When the O-Zn pair (O_{As}–Zn_{Ga}) in GaAs is calculated with HSE06 hybrid DFT (remark: the host may rearrange around O_As(-1)), the E_bind (EF at the CBM, positive means attraction) is 0.03 eV.

We ran HSE06 hybrid DFT on the C-P pair (C_{N}–P_{Si}) in beta-Si3N4 and found that its E_bind (EF at the VBM, positive means attraction) is -0.29 eV, its E_bind (EF at midgap, positive means attraction) is 1.52 eV and its E_bind (neutral pair from neutral constituents, positive means attraction) is 4.19 eV.

When Ge on C's site next to S on C's site in C (space group Fd-3m) is calculated with HSE06 hybrid DFT, the E_bind (Ge_{C}^0 + S_{C}^+2 -> (Ge_{C}-S_{C})^+2, positive means attraction) is -0.75 eV, the E_bind (Ge_{C}^0 + S_{C}^+1 -> (Ge_{C}-S_{C})^+1, positive means attraction) is -0.59 eV, the E_bind (Ge_{C}^0 + S_{C}^0 -> (Ge_{C}-S_{C})^0, positive means attraction) is -0.21 eV and the E_bind (Ge_{C}^0 + S_{C}^-1 -> (Ge_{C}-S_{C})^-1, positive means attraction) is 0.00 eV.

We ran HSE06 hybrid DFT on the H-H pair (H_{i}–H_{i}) in sinoite (Si2N2O) (remark: the host may rearrange around H_i–H_i(-2)) and found that its E_bind (EF at the CBM, positive means attraction) is -0.12 eV.

We ran HSE06 hybrid DFT on the Sn-vacancy pair (Sn_{In}–V_{Ga}) in InGaZnO4 (space group #10) (ordered alloy structure) (remark: Sn_In–v_Ga(+3) can rearrange into a lower defect; the host may rearrange around Sn_In–v_Ga(+3); the host may rearrange around v_Ga(0); v_Ga can rearrange into a lower defect) and found that its E_bind (Sn_{In}^+1 + V_{Ga}^0 + 2 h⁺ -> (Sn_{In}-V_{Ga})^+3, positive means attraction) is 0.82 eV.

We ran HSE06 hybrid DFT on La on Zr's site next to W on Hf's site in HfZrO4 (space group Pc) (an ordered alloy) (remark: some electrons of La_Zr–W_Hf(-5) may be the host's own; La_Zr–W_Hf(-5) may not be converged; some electrons of W_Hf(-4) may be the host's own) and found that its E_bind (La_{Zr}^-1 + W_{Hf}^-4 -> (La_{Zr}-W_{Hf})^-5, positive means attraction) is -0.19 eV.

When the Ge-H pair (Ge_{La}–H_{i}) in hexagonal La2O3 is calculated with HSE06 hybrid DFT (remark: some electrons of Ge_La–H_i(-3) may be the host's own; the host may rearrange around Ge_La–H_i(-3)), the E_bind (EF at the CBM, positive means attraction) is -1.34 eV.

When the S-C pair (S_{Si}–C_{i}) in Si is calculated with HSE06 hybrid DFT (remark: S_Si–C_i can rearrange into a lower defect), the E_bind (S_{Si}^+1 + C_{i}^0 -> (S_{Si}-C_{i})^+1, positive means attraction) is 2.00 eV.

We ran HSE06 hybrid DFT on Ge on Al's site next to a vacancy of N in wurtzite AlN (space group P63mc) and found that its E_bind (EF at the VBM, positive means attraction) is -1.74 eV, its E_bind (EF at midgap, positive means attraction) is 0.00 eV and its E_bind (neutral pair from neutral constituents, positive means attraction) is 3.06 eV.

We ran r2SCAN meta-GGA on the Ge-vacancy pair (Ge_{Si}–V_{C}) in 4H-SiC and found that its E_bind (Ge_{Si}^0 + V_{C}^+2 -> (Ge_{Si}-V_{C})^+2, positive means attraction) is 0.49 eV, its E_bind (Ge_{Si}^0 + V_{C}^+1 -> (Ge_{Si}-V_{C})^+1, positive means attraction) is 0.52 eV, its E_bind (Ge_{Si}^0 + V_{C}^0 -> (Ge_{Si}-V_{C})^0, positive means attraction) is 0.57 eV, its E_bind (Ge_{Si}^0 + V_{C}^-1 -> (Ge_{Si}-V_{C})^-1, positive means attraction) is 0.61 eV and its E_bind (Ge_{Si}^0 + V_{C}^-2 -> (Ge_{Si}-V_{C})^-2, positive means attraction) is 0.64 eV.

When the Al-Ga pair (Al_{Ga}–Ga_{i}) in GaN is calculated with r2SCAN meta-GGA (remark: Al_Ga–Ga_i(+3) has rearranged away from the named sites), the E_bind (Al_{Ga}^0 + Ga_{i}^+3 -> (Al_{Ga}-Ga_{i})^+3, positive means attraction) is 0.45 eV.

When the Ge-Zr pair (Ge_{Al}–Zr_{Al}) in α-Al2O3 is calculated with HSE06 hybrid DFT (remark: some electrons of Ge_Al–Zr_Al(-4) may be the host's own; Ge_Al–Zr_Al(-4) may not be converged; the host may rearrange around Ge_Al–Zr_Al(-4); some electrons of Ge_Al(-3) may be the host's own), the E_bind (EF at the CBM, positive means attraction) is 0.99 eV.

When Ta on Mo's site next to a vacancy of S in 2H-MoS2 (space group P63/mmc) is calculated with HSE06 hybrid DFT, the E_bind (EF at the VBM, positive means attraction) is 0.05 eV, the E_bind (EF at midgap, positive means attraction) is 0.05 eV, the E_bind (EF at the CBM, positive means attraction) is -0.54 eV and the E_bind (neutral pair from neutral constituents, positive means attraction) is 0.05 eV.

We ran r2SCAN meta-GGA on Sc on Hf's site next to Sr on Hf's site in HfO2 (space group Pca21) (remark: the host may rearrange around Sc_Hf–Sr_Hf(+2); the host may rearrange around Sr_Hf(+2)) and found that its E_bind (Sc_{Hf}^0 + Sr_{Hf}^+2 -> (Sc_{Hf}-Sr_{Hf})^+2, positive means attraction) is 0.49 eV.

When the C-Ga pair (C_{O}–Ga_{Si}) in alpha-quartz SiO2 is calculated with HSE06 hybrid DFT (remark: C_O–Ga_Si can rearrange into a lower defect), the E_bind (neutral pair from neutral constituents, positive means attraction) is 2.94 eV.

We ran PBE0 on the F-Ga pair (F_{O}–Ga_{In}) in c-In2O3 and found that its E_bind (F_{O}^+1 + Ga_{In}^0 -> (F_{O}-Ga_{In})^+1, positive means attraction) is 0.18 eV.